Crystal, Symmetry, System, Method, Result
EuGe2-type calcium disilicide, -, "(11-20)-oriented surface, 11.6 Å thin film", PBEsol, E_vac − EF 3.96 eV
ordered AlP₀.₅Sb₀.₅, "P-4m2, No. 115", -, PBEsol, average electron effective mass 0.23 m_0